DFT results

[PBEsol on HSE06 geometries] Ge, titanium interstitial defect (Ti_i), at the measured lattice, charge +2, spin 1, about C3v symmetry, nucleus: Ti with 10 Ge at 2.57 to 2.93 Å, part of the defect and with the most spin: Voronoi spin population of the atom = 1.218 electrons
[HISS] diamond cubic Si (Fd-3m), N on Si's site next to interstitial Ni, net spin 0 μB at charge +1 and 1 μB at charge 0, in a metastable form at charge 0 (remark: a lower electronic state was found; such barriers missed their lab check, and real ones can be far lower): classical activation energy for hole capture at charge 0, from the CC diagram = 0.00 eV, Eb (Marcus), hole capture, q = 0 = 0.01 eV
[HISS] an O vacancy near the interface of amorphous La2O3 on amorphous SiO2, 1.2 Å into the amorphous SiO2 from interface 1, total charge +1, reaction: Si-H-Si → Si-Si + H on a nearby anion (remark: one path at one site in one model; the products have a lower arrangement; not checked against measurements): activation energy of the reverse reaction = 2.04 eV, ΔE = E_final − E_initial = 0.16 eV
[ωB97M-V//ωB97X-D3(BJ)] the reactant complex of the gas-phase ligand exchange Al(CH3)2Cl + Si(CH3)3(N(CH3)2) → Al(N(CH3)2)(CH3)2 + SiCl(CH3)3, singlet (remark: not checked against measurements): H − H(separated reactants) at 298 K = -121.5 kJ mol⁻¹
[ωB97X-D3(BJ)] gaseous Hf(vinyl)(NMe2)3, name: tris(dimethylamido)(vinyl)hafnium: Hf–C distance (center to ligand) = 2.253 angstrom, Hf–N distance (center to ligand) = 2.030 angstrom, minimum C-Hf-N angle = 107 degrees, largest C–Hf–N bond angle = 108 degrees, minimum bond angle θ(N–Hf–N) = 111 degrees, largest nitrogen–hafnium–nitrogen bond angle = 112 degrees
[HSE06] monoclinic (P21/c) HfO2 with Y on 6.25% of the cation sites and Mo on 3.12% of the cation sites, stress-free, one quasi-random Hf29Y2MoO64 cell: orientationally averaged static dielectric constant, clamped cell = 18.0, smallest eigenvalue of the static εr tensor at zero strain change = 14.7, intermediate principal static dielectric constant (strain-clamped) = 18.5, greatest principal value of the static relative permittivity tensor at zero strain change = 20.7
[r2SCAN] Cu3Al (#59), isolated 0.42 nm thick (100) slab, setting with b longer than a, 2-atomic-layer film: separation of atomic planes 1 and 2 from the top after relaxation = 2.119 angstrom
[HSE06] C on As's site with added H near the interface of Al2O3 on As-terminated In0.5Ga0.5As(001), 3.8 Å into the In0.5Ga0.5As from its upper (001) interface with Al2O3, arsenic-terminated (interface 1) (remark: one site in one model): net magnetic moment (spin only) in charge state 0 = 0.00 Bohr magnetons
[r²SCAN+rVV10] t-Hf0.25Zr0.75O2:Al (P42/nmc) with 6.25% Al on the cation sublattice and 1.56% charge-compensating V_O on the O sublattice, cell and ions relaxed to zero stress, single Zr23Hf7Al2O63 SQS cell: ECN of Al = 4.0, mean bond length around Al = 1.824 angstrom, ECN of Zr = 6.5, mean bond length around Zr = 2.144 angstrom, ECN of Hf = 6.3, mean bond length around Hf = 2.119 angstrom
[r²SCAN+rVV10] polar orthorhombic (Pca21) HfO2 with Lu on 6.25% of the cation sites and compensating vacancies on 1.56% of the O sites, (001) film at -2% biaxial strain, one quasi-random Hf30Lu2O63 cell, uniform polarization reversal with the polar and spacer layers swapping roles: average volume per cation in the transition-state structure = 32.42 Å^3, calculated VBM–CBM gap (at the transition state) = 4.21 eV
[rev-vdW-DF2] bare tetragonal W2N(001), of the β-Mo2N type, ordered monolayer of the amine C12H27N (R-NH2 → RNH2*, R = dodecyl) (remark: not checked against measurements; the uncoated surface has a lower, rebuilt form; a small difference, which magnifies errors): reaction energy per additional molecule as coverage goes from 3.64 to 5.46 nm⁻² (negative if favourable) = -1.9 eV
[rev-vdW-DF2] α-cristobalite SiO2(101) surface with 4.9 single silanol groups per nm², band of the O-H stretch of OH bonded to Si (mixed with the O-H stretch of OH bonded to B and Hf; 2 modes per cell) at the reacting site after the step B-O-H* + HfCl4 → B-O-HfCl3* + HCl (earlier: BCl3 binds at O-H and loses Cl as HCl, then H2O replaces the grafted group's Cl with OH, releasing HCl (twice)), cell area 1.6 nm² (remark: such values missed their lab check in r2SCAN+rVV10; the product may have lower forms): intensity-weighted centroid of the harmonic frequencies = 3630 cm^-1
[LAK on r²SCAN geometries] amorphous In-Ga-Zn oxide (In:Ga:Zn = 1:2:1), O atom (bonded to 3 In at 2.04 to 2.07 Å), defect-free, quenched sample 8 (remark: such values missed their lab check; a learned potential made the glass): C_Q (e²qQ/h) of ¹⁷O = 3.45 MHz
[LAK on r²SCAN geometries] a-In–Ga–Zn–O with cation ratio In:Ga:Zn = 1:1:4, In atom (bonded to 6 O at 2.09 to 2.52 Å), undefected host, quenched structure no. 6 (remark: such values missed their lab check, which had only other elements; a learned potential made the glass; the sign means little, as η is near 1): C_Q (e²qQ/h) of ¹¹⁵In = 249 MHz
[HSE06] HfZrO4 (Pc), C on O's site next to W on Hf's site, polar orthorhombic phase, Hf and Zr in alternate (001) planes, charge -1, spin 1/2, on the O site with 1 Hf and 2 Zr at a mean 2.11 Å, about C1 symmetry, nucleus: W with 1 C at 1.79 Å and 5 O at 2.02 to 2.35 Å, part of the defect and with the most spin: Voronoi spin population of the atom = 0.829 electrons, site-projected net spin of s character (PAW sphere) = 0.051 electrons, PAW-sphere p spin population of the atom = 0.002 electrons, d contribution to the site's PAW-sphere spin magnetisation = 0.782 electrons, f-orbital spin population in the atom's PAW sphere = -0.001 electrons
[ωB97M-V/SMD//B3LYP-D4 with no outer waters] aqueous conversion of [Sr(C6H6O7)(H2O)6] (dodecahedral, singlet, ligand bound by 2 carboxyl O, protonated at alcohol O and carboxyl O) to [Sr(C6H6O7)(H2O)7] (dodecahedral, singlet, ligand bound by 1 carboxyl O, protonated at alcohol O and carboxyl O), balanced by liquid water; ligand, in any protonation state: citrate (remark: not checked against measurements): standard Gibbs energy change (ΔG°, 25 °C) = 7.5 kJ mol⁻¹